Computed values

Calculations on LaGa₂ [P6/mmm] with r²SCAN yield a D(EF) of 0.429 states/eV per atom and an avg. Fermi velocity vF of 5.448 10⁵ m/s.